When the (010) surface plane of CsTaB2O6 (No. 31) is calculated with r2SCAN+rVV10, the ionization potential is 6.15 eV.